DFT (r2SCAN) gives tetragonal Ge₁₆NbNi₄₇ in No. 139 a theoretical band gap Eg of 0.00 eV.